1. AgAl6 (C2/m): HSE06 calculated E_gap 0.0 eV
2. ordered Hf0.2Zr0.8Se2 (P-3m1), +3% [11-20] uniaxial strain: PBE0-1/3 calculated E_gap 2.1 eV
3. HgSe2Te2Zn3 (P3m1), +3% [11-20] uniaxial strain: Stillinger-Weber (force field) strain energy 4.557 meV atom⁻¹, uniaxial stress (tension positive) 1.802 GPa
4. Au2Pt (P-3m1): vdW-DF-C09 DOS within ~0.2 eV of E_F 0.405 states/eV per atom, average Fermi velocity 8.346 10⁵ m/s
5. ordered InP0.75Sb0.25 (Amm2), +1.5% biaxial (100) strain at constant perpendicular cell length: r²SCAN strain energy 5.228 meV atom⁻¹, average in-plane stress (tensile positive) 1.971 GPa
6. AgBiO8W2 (P-1): HSE06 calculated E_g (direct) 3.079 eV, reciprocal of the direction-averaged inverse hole effective mass 1.711 m_0, G_H 41.46 GPa, VRH Young's modulus 107.8 GPa, Poisson's ratio (Voigt–Reuss–Hill average) 0.300, polycrystalline P-wave velocity 4.215 km/s
7. Au4Hf (I4/m): PET-OMat-S (machine-learned potential) mean atomic volume 18 Å³/atom
8. ScGa2AlO6 (R-3): WC (remark: doubtful: it includes the strain energy of another functional's geometry) formation enthalpy -2.7 eV/atom